- orthorhombic Zn3Se2Te in C222, Zn-site Fe (next to 3 Se and 1 Te), substituted fraction x = 1/12: r2SCAN+rVV10 total spin magnetic moment of the cell 4 Bohr magnetons, largest atomic spin magnetic moment 3.430 Bohr magnetons
- CoP2O7 in C2, N substituting for O (site 1 of 4), 1 in 21: r2SCAN meta-GGA (remark: doubtful) total spin magnetic moment of the cell 2 Bohr magnetons, largest atomic spin magnetic moment 0.715 Bohr magnetons
- triclinic BSeS in P-1, Se-site Sb, substituted fraction x = 1/12: r2SCAN+D3(BJ)-ATM total spin magnetic moment of the cell 1 Bohr magnetons, largest atomic spin magnetic moment 0.178 Bohr magnetons
- Hf2MoO6 in C2/m, V substituting for Hf, 25% V: GGA-PBEsol (remark: doubtful: the moment doesn't fit the electron count, so bands are partly filled on this k-mesh) total spin magnetic moment of the cell 4.875 Bohr magnetons, largest atomic spin magnetic moment 1.397 Bohr magnetons
- hexagonal iron silicide Fe5Si3 in P6_3/mcm, Fe-site Ga (15-fold site), substituted fraction x = 1/20: HSE06 hybrid DFT (remark: doubtful) total spin magnetic moment of the cell 40.66 Bohr magnetons
- α-Ga2O3 in R-3c, Ga-site Au, 25% Au-doped: r2SCAN meta-GGA total spin magnetic moment of the cell 2 Bohr magnetons, largest atomic spin magnetic moment 0.891 Bohr magnetons
- Al8PAs5Sb2 in Pm, neutral Sb vacancy (site 2 of 2), 64-atom cell: r2SCAN meta-GGA total spin magnetic moment of the cell 1 Bohr magnetons, largest atomic spin magnetic moment 0.211 Bohr magnetons
- zinc-blende InSb, In-site Gd, 12.5% Gd-doped: GGA-PBEsol total spin magnetic moment of the cell 7.065 Bohr magnetons, largest atomic spin magnetic moment 7.002 Bohr magnetons
- Rb2H2SeO2Cl4 in Cmc21, N substituting for O (3-fold site), 1 in 8: r2SCAN meta-GGA total spin magnetic moment of the cell 1 Bohr magnetons
- In3Al5PAs7 in Cm, neutral Al-on-As antisite (site 7 of 7), 48-atom cell: vdW-DF2 (remark: doubtful: the moment doesn't fit the electron count, so bands are partly filled on this k-mesh) total spin magnetic moment of the cell 1.554 Bohr magnetons, largest atomic spin magnetic moment 0.115 Bohr magnetons
- rhombohedral barium tungsten oxide Ba3W2O9 in R-3c, Ba-site Rb, substituted fraction x = 1/6: GGA-PBEsol total spin magnetic moment of the cell 1 Bohr magnetons, largest atomic spin magnetic moment 0.238 Bohr magnetons
- hexagonal yttrium lutetium scandium oxide Y2LuScO6 in P-6m2, O-site Cl (next to 3 Lu), substituted fraction x = 1/18: WC (remark: doubtful) total spin magnetic moment of the cell 0.313 Bohr magnetons, largest atomic spin magnetic moment 0.073 Bohr magnetons
- monoclinic copper titanium oxide Cu2Ti3O8 in C2/m, neutral Li in an interstitial position, 26 atoms per supercell: WC (remark: not the ground state) total spin magnetic moment of the cell 3 Bohr magnetons, largest atomic spin magnetic moment 0.450 Bohr magnetons
- rutile-type SiO2, neutral vacant Si site, 24 atoms per supercell: GGA-PBEsol (remark: doubtful: the moment doesn't fit the electron count, so bands are partly filled on this k-mesh) total spin magnetic moment of the cell 3.071 Bohr magnetons, largest atomic spin magnetic moment 0.453 Bohr magnetons
- AlN in Fm-3m, Au substituting for Al, 1 in 16: GGA-PBEsol total spin magnetic moment of the cell 2 Bohr magnetons, largest atomic spin magnetic moment 0.743 Bohr magnetons
- rhombohedral sodium lithium tin bromide NaLiSn2Br6 in R3, neutral vacant Br site (site 2 of 2), 30 atoms per supercell: r2SCAN meta-GGA total spin magnetic moment of the cell 1 Bohr magnetons, largest atomic spin magnetic moment 0.271 Bohr magnetons
- Ba7Sb4O in C2/m, neutral Ba vacancy (site 4 of 4), 36-atom cell: r2SCAN+rVV10 total spin magnetic moment of the cell 2 Bohr magnetons, largest atomic spin magnetic moment 0.292 Bohr magnetons
- triclinic HMnCl3 in P-1, neutral vacant Mn site, 30 atoms per supercell: r2SCAN+rVV10 (remark: not the ground state) total spin magnetic moment of the cell 23 Bohr magnetons, largest atomic spin magnetic moment 4.474 Bohr magnetons
- monoclinic cesium mercury iodide Cs2Hg3I8 in Cm, neutral vacant I site (site 2 of 5), 26 atoms per supercell: GGA-PBEsol (remark: doubtful: the moment doesn't fit the electron count, so bands are partly filled on this k-mesh) total spin magnetic moment of the cell 0.833 Bohr magnetons, largest atomic spin magnetic moment 0.213 Bohr magnetons
- rhombohedral scandium chromium sulfide ScCrS3 in R-3, neutral Sc antisite on the Cr site, 30 atoms per supercell: r2SCAN+rVV10 total spin magnetic moment of the cell 15 Bohr magnetons, largest atomic spin magnetic moment 2.843 Bohr magnetons
- tetragonal silver zinc aluminum selenide AgZn2AlSe4 in I-42m, Al-site Ni, substituted fraction x = 1/5: AM05 (remark: doubtful: the moment doesn't fit the electron count, so bands are partly filled on this k-mesh) total spin magnetic moment of the cell 2.686 Bohr magnetons, largest atomic spin magnetic moment 1.208 Bohr magnetons
- tetragonal Zn2SiO4 in I-42d, Zn-site Pt, substituted fraction x = 1/8: GGA-PBEsol total spin magnetic moment of the cell 2 Bohr magnetons
- rhombohedral nickel zirconium fluoride NiZrF6 in R-3, neutral vacant Ni site, 32 atoms per supercell: r2SCAN meta-GGA (remark: doubtful) total spin magnetic moment of the cell 8 Bohr magnetons, largest atomic spin magnetic moment 2.066 Bohr magnetons
- hexagonal silver aluminum oxide AgAlO2 in P6_3/mmc, Ag-site Co, substituted fraction x = 1/8: GGA-PBEsol total spin magnetic moment of the cell 2.002 Bohr magnetons, largest atomic spin magnetic moment 1.856 Bohr magnetons
- cubic perovskite KTaO3, Ta-site Ga, substituted fraction x = 1/8: GGA-PBEsol (remark: doubtful: the moment doesn't fit the electron count, so bands are partly filled on this k-mesh) total spin magnetic moment of the cell 1.333 Bohr magnetons, largest atomic spin magnetic moment 0.095 Bohr magnetons
- rhombohedral KCdN3O6 in R3, neutral vacant N site, 33 atoms per supercell: EV93 total spin magnetic moment of the cell 1.008 Bohr magnetons, largest atomic spin magnetic moment 0.423 Bohr magnetons
- zircon-type YbVO4, Yb-site Sr, substituted fraction x = 1/6: HSE06 hybrid DFT total spin magnetic moment of the cell 5.998 Bohr magnetons, largest atomic spin magnetic moment 1.196 Bohr magnetons
- antiperovskite Ba3SnO in Pm-3m, Br substituting for O, 1 in 8: GGA-PBEsol (remark: doubtful) total spin magnetic moment of the cell 0.351 Bohr magnetons, largest atomic spin magnetic moment 0.007 Bohr magnetons
- clinopyroxene MgGeO3 in C2/c, Mg-site Au (site 1 of 2), substituted fraction x = 1/8: r2SCAN meta-GGA total spin magnetic moment of the cell 1 Bohr magnetons, largest atomic spin magnetic moment 0.544 Bohr magnetons
- monoclinic Co3C2Se2O10 in C2/m, Co-site Ni (site 1 of 2), substituted fraction x = 1/6: r2SCAN+rVV10 total spin magnetic moment of the cell 17 Bohr magnetons, largest atomic spin magnetic moment 2.653 Bohr magnetons
- monoclinic RbCaBrI2 in P2_1/m, Br-site S, substituted fraction x = 1/6: r2SCAN+D3(BJ)-ATM total spin magnetic moment of the cell 1 Bohr magnetons
- corundum V2O3, vanadium-site Ti, substituted fraction x = 1/16: HSE12 total spin magnetic moment of the cell 31 Bohr magnetons, largest atomic spin magnetic moment 1.775 Bohr magnetons